DFT results

[GGA-PBEsol] (11-20) InGaSb2 surface (P3m1), 6.7 Å thin film: mean nearest-neighbor separation = 2.687 Å, slab thickness d between the centres of the outermost atoms = 5.115 Å, shortest nearest-neighbor distance = 2.621 Å
[GGA-PBE] N-phase NaNbO3: highest Γ-point phonon frequency of the simulation cell = 881.7 1/cm
[r²SCAN] Li2Mg (Cmcm), Pb substituting for Mg, 1 in every 12 substituted: substitution energy E_sub = -1.41 eV
[GGA-PBE] In2GaAlN4 (Pm), neutral Al-on-Ga antisite defect, 32 atoms per supercell: mean radial shift ⟨Δr⟩ of the defect's first neighbours (negative if inward) = -0.056 Å, largest atomic shift in the host crystal = 0.058 Å